DFT results

## Si₅C₃Ge₂ (100) (space group C2, monoclinic), d_slab = 15.3 Å
GGA-PBE results
remark: doubtful: the cells may differ in a second way, such as a distortion that only some of them made, so their differences needn't come from the stated change
VBM depth below vacuum: 4.67 eV

## Rb₂CdCl₄ (100) (space group I4/mmm, tetragonal), d_slab = 7.8 Å
GGA-PBE results
VBM depth below vacuum: 6.06 eV

## TlGaSe₂ (100) (space group I4/mcm, tetragonal), d_slab = 15.6 Å
HSE06@PBE results
VBM depth below vacuum: 5.78 eV

## Ga₂TeSe, two-dimensional (2D) nanosheet
GGA-PBEsol results
remark: doubtful
VBM depth below vacuum: 5.23 eV

## WMoO₆ (space group Pmn2₁, orthorhombic), two-dimensional (2D) nanosheet, 2-layer slab
GGA-PBE results
VBM depth below vacuum: 8.55 eV

## MgZnSSe (112̄0) (space group P3m1, trigonal), d_slab = 10.1 Å
RPBE+D3 results
VBM depth below vacuum: 5.98 eV

## TiSnO₄, (010)-cut slab, thickness ≈ 10 Å, indexed as {110} in the underlying tetragonal cell
GGA-PBE results
VBM depth below vacuum: 7.11 eV

## 2H-WTe2 (space group P63/mmc), sheet, 2 layers
r²SCAN results
VBM depth below vacuum: 4.75 eV

## CuPt-ordered Ga₂PAs (112̄0), d_slab = 6.0 Å
HSE06@PBE results
VBM depth below vacuum: 5.57 eV

## zinc-blende SiGe (110) (space group F4̄3m, cubic), H-passivated thin film, t = 17.7 Å
MS2 results
VBM depth below vacuum: 4.73 eV

## InGaZnO4 (space group R3m), (11-20) surface, 8.4 Å film
revPBE results
remark: doubtful: the cell's symmetry or starting geometry may have kept it from a lower structure
VBM depth below vacuum: 5.94 eV

## NbS₂Cl₂ (space group C2/m, monoclinic), two-dimensional (2D) nanosheet, 2-layer slab
rev-vdW-DF2 results
VBM depth below vacuum: 5.75 eV

## Cs₂AgGaF₆ (110) (space group Fm3̄m, cubic), d_slab = 12.7 Å
GGA-PBE results
VBM depth below vacuum: 6.40 eV

## CsAg3S2 (space group C2/m), (100) surface, 21.9 Å film
r²SCAN results
VBM depth below vacuum: 4.14 eV

## MgCdSTe (112̄0) (space group R3m, rhombohedral), d_slab = 6.5 Å
r²SCAN results
VBM depth below vacuum: 5.97 eV

## rutile MgF₂ (100) (space group P4₂/mnm, tetragonal), d_slab = 4.7 Å
HSE06@PBE results
VBM depth below vacuum: 11.28 eV